compound; space group; theory; calculated TASK band gap indirectness (E_dir − E_g) [eV]
triclinic SnTi₄O₁₀; P1̄; TASK; 0.00
BaSr2Sn3O9; C2; TASK; 0.05
tetragonal Sr₄OF₆; P4₂/nmc; TASK; 0.00
orthorhombic Cd₂MgSe₃; Imm2; TASK; 0.00